First-principles data

Calculations on Rb3VO(CO3)(O2)2 (Cm) with r²SCAN yield a hole effective mass at 13 degrees from the direction perpendicular to the ab plane of 19 m₀ and a hole effective mass along the b axis of 40 m₀.